Sr5Sn2As6 (Pbam), temp. 300 K by r2SCAN+rVV10 → median speed (heat carriers along the best direction) 1.4 km/s, median lifetime (heat carriers along the best direction) 7.4 ps
SrRhTeO6 (P312) by r2SCAN and HSE06 → highest polar longitudinal frequency 696 cm-1
InRhF6 (R-3) by r2SCAN → mean phonon frequency (In) 179 cm-1, mean phonon frequency (Rh) 261 cm-1, mean phonon frequency (F) 324 cm-1
Ho2HgO4 (C2/m) by r2SCAN → nearest neighbours (Hg–O) 1.99 Å, nearest neighbours (Ho–O) 2.20 Å
SrLaON (R3m), temp. 300 K by r2SCAN → lattice thermal conductivity within one 100 nm grain (a) 4.8 W/(m K), lattice thermal conductivity within one 100 nm grain (b) 4.8 W/(m K), lattice thermal conductivity within one 100 nm grain (c) 3.0 W/(m K)
CrSbSe (P213), at 300 K by r2SCAN → lattice thermal conductivity 13 W/(m K), isotopically pure lattice thermal conductivity 14 W/(m K), lattice thermal conductivity in 100 nm grains 6.0 W/(m K), lattice thermal diffusivity 7.5 mm²/s, isochoric heat capacity 1.79 MJ/(m³ K), heat capacity weighted anharmonic linewidth percent of frequency 0.51
Ba3Tm2O5Cl2 (I4/mmm) by r2SCAN → volume 20 Å³/atom
zinc-blende BeO by r2SCAN → isochoric specific heat at 298 K 0.993 J/(g K)